Simulation summary

Formula & Space group & Case & Functional & Remark & Result \\
\hline
clean Si(001)-2×1, with its top layer of Ge & - & reaction SiHCl3(g) → SiHCl2* + Cl* (dissociative adsorption; the two halves go to the two atoms of one dimer) at whichever two nearby dimer atoms give the lowest path (bare Ge and bare Ge), 2.36 nm² cell & RPBE//r2SCAN+rVV10 & r2SCAN+rVV10 missed its lab check on barriers & E$_{a}$ (relative to the adsorbed state) 0.51 eV; relative energy of the transition state (zero = separated reactants) 0.67 eV; reverse reaction barrier 1.35 eV; overall reaction barrier, maximum energy rise from any state to a subsequent state 0.67 eV \\
otherwise Cl-passivated Ge(001)-2×1 surface & - & reaction SiH4(g) → SiH3* + H* (dissociative adsorption) at the two atoms of one dimer (bare Ge and bare Ge), surface cell area 2.56 nm² & r2SCAN+rVV10 & the adsorbed state is at another site & ZPE(TS) − ZPE(adsorbed state) -0.08 eV; zero-point correction to E$_{ads}$ before reaction 0.06 eV \\
gas-phase reaction LaF2 → LaF + F & - & - & r2SCAN-D4//PBE0-D3(BJ) & not checked against measurements & bond dissociation enthalpy, ΔH_298 650.3 kJ/mol \\
solid NiCl$_{2}$ & R-3m & etch reaction NiCl2(s) + C2H6(g) → NiCl(C2H5)(g) + HCl(g) & r2SCAN+rVV10 & another spin state is close in energy & overall reaction energy per atom removed 4.23 eV \\
asymmetric 105° (3 -1 -4)/(-1 -5 4) GB in C54-phase TiSi$_{2}$ & - & axes labelled so that a < b < c & PBEsol + Landauer transport & the same calculation in r2SCAN missed its lab check on pure metals' clean boundaries & ASR (area-specific resistance) 2.43 fΩ m²; average probability that an electron coming from the (3 -1 -4) grain is reflected 60.6 %; average probability that an electron coming from the (-1 -5 4) grain is reflected 60.0 %; specific Landauer conductance (per unit area) 0.2483 ×10¹⁵ S/m² \\
gaseous pyrazine & - & - & binary-encounter-Bethe (BEB) theory on Hartree-Fock orbitals with an ωB97M-V threshold & - & maximum total electron-impact ionization cross section 10.9 Å² \\
CoSi$_{2}$ & Fm-3m, no. 225 & point defect Ar$_{Si}$ & PBEsol + defect scattering theory & not checked against measurements & residual resistivity increase per at.% of defects, dilute limit 15.9 μΩ cm per at.% \\
F⁻ formation from gaseous TiF$_{3}$(NH$_{3}$) by electron-induced ion-pair dissociation, leaving TiF$_{2}$(NH$_{3}$)⁺ & - & - & ωB97M-V//ωB97X-D3(BJ) & not checked against measurements & 0 K thermochemical threshold energy 9.21 eV \\
SiBr$_{3}$N(CH$_{3}$)$_{2}$(ads) → N(CH$_{3}$)$_{2}$(ads) + SiBr$_{3}$(ads) on NbSi$_{2}$(10-12) with Si termination & - & - & rev-vdW-DF2 & this method missed its lab check & energy barrier for the surface reaction from the adsorbed initial state 1.01 eV; transition-state energy referenced to the vapour-phase reactant 0.23 eV \\
tetragonal HfO$_{2}$ & - & point defect H$_{O}$, using elemental reference phases for the atomic chemical potentials & rev-vdW-DF2 with HSE06 band edges & not checked against measurements & formation energy with the Fermi level at midgap 3.76 eV; favored charge state for the Fermi level at the gap center 1 e \\
the aqueous cleavage of the Si-Si bond of Si(SiH3)(SnH3)(OH)-SiH3 (a cluster model of SiGeSn) by HF2⁻ & - & 3 further explicit waters, etchant at 1 mol/L, associative path & PBE0-D3(BJ)/SMD//B3LYP-D4 & this method missed its lab check & ΔG(separated reactants → reactant complex) at 25 °C 16.1 kJ/mol; relative Gibbs energy of TS1 (Si-F formation, 25 °C, separated reactants taken as zero) 57.7 kJ/mol; ΔG(separated reactants → intermediate adduct) at 25 °C 28.8 kJ/mol; Gibbs free energy of TS2 (Si–Si cleavage with 2 H transfers) relative to the separated reactants at 25 °C 96.5 kJ/mol; free energy of the product complex with respect to the isolated reactants at 25 °C -52.3 kJ/mol \\
dried amorphous SiO$_{2}$ surface with strained, exposed Si and a free OH density of 1.4 nm⁻² & - & F atom (in C4F6; bonded to C; F-C 1.36 Å; one of 4 alike) of reacted hexafluorobutadiene (inserted into a surface Si-O bond), areal coverage of 0.69 per square nanometer & r2SCAN ΔSCF on r2SCAN+rVV10 geometries & not checked against measurements; one small patch, and a learned potential made the glass; the surface is metastable, as it has a lower form; other products may be lower & F 1s XPS peak shift on the binding-energy scale (zero at F bonded to C in gas-phase C$_{4}$F$_{6}$, with its heavy neighbor 1.31 Å away) -1.64 eV; initial-state part of the F 1s shift (relative to F bonded to C in gaseous C4F6, 1.31 Å from its heavy neighbour) -0.76 eV; final-state (screening) part of the F 1s shift (relative to F bonded to C in gaseous C4F6, 1.31 Å from its heavy neighbour) -0.88 eV \\
reaction 1/3 [CuCl]3(g) → Cu(s) + 1/2 Cl2(g) & - & - & r2SCAN+rVV10//rev-vdW-DF2 & this method missed its lab check, putting depositions too far uphill & ZPE-uncorrected reaction energy (electronic energies only) 0.62 eV; thermodynamic driving force as ΔG of reaction at 200 °C, each gas at 1 bar 0.58 eV; thermodynamic driving force as ΔG of reaction at 300 °C, each gas at 1 bar 0.58 eV; thermodynamic driving force as ΔG of reaction at 400 °C, each gas at 1 bar 0.57 eV \\
amorphous InGaZnO$_{4}$ (a-InGaZnO$_{4}$) & - & Ga atom (bonded to 4 O; 3.60 Å from the defect) at an O vacancy (charge +2; the missing O was bonded to 2 In and 1 Ga; nearest metals In at 2.3 Å, In at 2.5 Å, Ga at 3.0 Å, In at 3.2 Å and Ga at 3.4 Å) & HSE06 on r2SCAN geometries & such values missed their lab check; a learned potential made the glass & ⁷¹Ga quadrupole coupling C_Q (eQV_zz/h) 31.8 MHz \\
reaction CH$_{2}$NH* → CH$_{2}$* + NH* on Ru/Si-terminated CsCl-type RuSi(110) & - & - & r2SCAN+rVV10//rev-vdW-DF2 & the same calculation in rev-vdW-DF2 missed its lab check & energy barrier for the surface reaction from the adsorbed initial state 1.45 eV; transition-state energy referenced to the vapour-phase reactant 0.05 eV \\
Pt in place of one Al atom 4.7 Å below the Al(111) surface & - & - & rev-vdW-DF2 & run without spin, though it may be magnetic & vertical offset of Pt above the highest atoms of the clean substrate -4.85 angstrom; off-site relaxation distance of platinum 0.15 angstrom; Pt–Al NN distance 2.78 angstrom; Pt Bader charge -2.69 e; max. host atom displacement 0.21 angstrom \\
polar orthorhombic (Pca21) ZrO$_{2}$ with Ti on 6.25% of the cation sites & - & one Zr$_{30}$Ti$_{2}$O$_{64}$ quasi-random supercell as a single-domain (111) film, equibiaxial strain of -1%, Voigt axes set with 1 on the long axis and 3 on the polarization vector counted from the fluorite structure & DFT (LDA) & not checked against measurements & elastic tensor component C$_{44}$ 87 GPa; elastic tensor component C$_{55}$ 96 GPa; elastic tensor component C$_{66}$ 135 GPa \\
W & Pm-3n, no. 223 & vacancy-trapped oxygen, the lowest of the inequivalent W sites, O next to 4 W, including the vacancy's formation, O taken from O2 gas & r2SCAN+rVV10 on rescaled r2SCAN geometries & not checked against measurements & heat of solution without zero-point correction 1.68 eV; energy of solution corrected for zero-point vibrations using r2SCAN frequencies 1.70 eV \\
SiCl$_{4}$* → SiCl$_{3}$* + Cl* on O-precovered, Si-terminated tetragonal MoSi$_{2}$(112) (12.1 O/nm²) & - & 1.24 nm² surface supercell & harmonic transition-state theory on optB88-vdW//rev-vdW-DF2 & the same calculation in rev-vdW-DF2 missed its lab check on clean surfaces' barriers; the surface itself rearranges; the layer has a lower arrangement that the search missed; may include a further rebuilding of the surface & log10 of the forward rate constant in s⁻¹ at 200 °C -1.0; log10 of the forward rate constant in s⁻¹ at 300 °C 1.5; log10 of the forward rate constant in s⁻¹ at 400 °C 3.2 \\
Al(CH$_{3}$)$_{2}$Cl on Al/Ir-terminated IrAl(110) & - & - & r2SCAN+rVV10//rev-vdW-DF2 & the same calculation in rev-vdW-DF2 missed its lab check on binding energies & harmonic Gibbs free energy of adsorption at 10 Pa and 200 °C -0.76 eV; harmonic Gibbs free energy of adsorption at 10 Pa and 300 °C -0.47 eV; harmonic Gibbs free energy of adsorption at 10 Pa and 400 °C -0.19 eV \\
cluster of 2 Rh atoms on the bare InP(110) surface & - & lowest-energy motif found, surface reactions not excluded & DFT-PBEsol & the same calculation in r2SCAN+rVV10 missed its lab check; an atom lies within the surface; it reacts with the surface, and a lower structure may well be missing & −E$_{form}$ per atom of the adsorbed cluster, relative to isolated adatoms (positive = stable) 1.15 eV; energy per atom relative to the bulk metal 0.19 eV; E$_{bind}$ per atom, free-atom reference (positive = stable) 6.49 eV \\
zincblende GaP & - & point defect Ge$_{Ga}$, in the q = +1 charge state & DFT-PBEsol & - & interatomic separation r(Ge-P) for the 4 P atoms closest to Ge 2.36 angstrom; Ge–P bond-stretching force constant (4 nearest P neighbours) 6.8 eV/Å² \\
CaNiGe & P4/nmm, no. 129 & geometry optimized at the r²SCAN level & r2SCAN + Boltzmann transport with a constant mean free path & this method missed its lab check; so anisotropic that a polycrystal's value can lie far from the mean & apparent carrier density 1/(e·abs(⟨R$_{H}$⟩)) at 295 K 4.29 ×10²² cm⁻³; Hall mobility μ$_{H}$ at 295 K per nanometer of mean free path 1.20 cm² V⁻¹ s⁻¹ \\
LaAlO$_{3}$ crystallized in a perovskite lattice & - & (001) film at +1% biaxial strain, space group Imma, pseudocubic axes a ≤ b, single domain at 0 K and fixed strain & DFT (LDA) & not checked against measurements & large-signal out-of-plane permittivity over ±1 MV/cm 24.2; out-of-plane ΔP at 1 MV/cm 2.06 μC/cm²; stored energy density at an out-of-plane field of 1 MV/cm 1.03 J/cm³ \\